Computed values

compound, space group, case, theory, remark, avg. dopant–NN distance (10 neighbors) [Å], atomic volume change ΔΩ/Ω0 [%]
TlSe-type InGaTe2, #140, "Si dopant on an In site, 1 in 8", DFT-r2SCAN, doubtful: the cell's symmetry or starting geometry may have kept it from a lower structure, 3.435, -1.890